DFT results

* CuLa₃N in P4/mmm: r²SCAN volumetric mass density 6.948 g/cm3, nearest-neighbor distance averaged over all atoms 2.617 Å, lattice parameter a 3.801 Å, length of lattice vector c 8.176 Å, ⟨dNN⟩ (Cu site, 8-fold coordination) 3.169 Å
* Cs2TeBr4I2 in C2/m: r²SCAN volumetric mass density 4.355 g/cm3, nearest-neighbor distance averaged over all atoms 3.062 Å, lattice parameter a 13.84 Å, unit-cell edge length b 8.105 Å, length of lattice vector c 8.106 Å, β (conventional cell) 125.8 °
* CaPtWO6 in P312: r²SCAN volumetric mass density 7.316 g/cm3, nearest-neighbor distance averaged over all atoms 1.986 Å, lattice parameter a 5.203 Å, length of lattice vector c 4.987 Å, ⟨dNN⟩ (Ca site, 6-fold coordination) 2.380 Å
* barium pernitride in I4/mmm: r²SCAN volumetric mass density 4.965 g/cm3, nearest-neighbor distance averaged over all atoms 1.717 Å, lattice parameter a 4.087 Å, length of lattice vector c 6.620 Å, ⟨dNN⟩ (Ba site, 10-fold coordination) 2.903 Å
* AgInSSe in R3̄m: r²SCAN volumetric mass density 5.972 g/cm3, nearest-neighbor distance averaged over all atoms 2.633 Å, lattice parameter a 3.980 Å, length of lattice vector c 40.58 Å, ⟨dNN⟩ (In site, 7-fold coordination) 2.930 Å
* SrLiAuGeS2Se2 in P1: PBEsol volumetric mass density 5.296 g/cm3, nearest-neighbor distance averaged over all atoms 2.404 Å, lattice parameter a 6.050 Å, unit-cell edge length b 6.067 Å, length of lattice vector c 6.391 Å, average distance d_avg from Li to the 4 nearest atoms 2.570 Å
* TaZnSi2 in P4/mmm: r²SCAN volumetric mass density 8.614 g/cm3, nearest-neighbor distance averaged over all atoms 2.692 Å, lattice parameter a 4.062 Å, length of lattice vector c 3.535 Å, ⟨dNN⟩ (Si site, 12-fold coordination) 2.752 Å
* CdTa₈ in I4/mmm: r²SCAN volumetric mass density 15.77 g/cm3, nearest-neighbor distance averaged over all atoms 2.843 Å, lattice parameter a 9.775 Å, length of lattice vector c 3.438 Å, ⟨dNN⟩ (Cd site, 8-fold coordination) 2.915 Å
* CdHgSTe in P3m1: r²SCAN volumetric mass density 6.474 g/cm3, nearest-neighbor distance averaged over all atoms 2.636 Å, lattice parameter a 4.400 Å, length of lattice vector c 7.232 Å, ⟨dNN⟩ (Hg site, 4-fold coordination) 2.732 Å
* hR24-tungsten triboride in R3̄m: r²SCAN volumetric mass density 9.824 g/cm3, nearest-neighbor distance averaged over all atoms 1.870 Å, lattice parameter a 5.197 Å, length of lattice vector c 9.378 Å, ⟨dNN⟩ (W site, 12-fold coordination) 2.335 Å
* yttrium hafnate in C2/m: HSE06 volumetric mass density 6.030 g/cm3, nearest-neighbor distance averaged over all atoms 2.013 Å, lattice parameter a 6.855 Å, unit-cell edge length b 9.520 Å, length of lattice vector c 5.546 Å, β (conventional cell) 100.2 °
* InZnCsBr₄Cl₂ in C2: HSE06 volumetric mass density 3.622 g/cm3, nearest-neighbor distance averaged over all atoms 2.667 Å, lattice parameter a 6.665 Å, unit-cell edge length b 11.94 Å, length of lattice vector c 8.128 Å, β (conventional cell) 93.82 °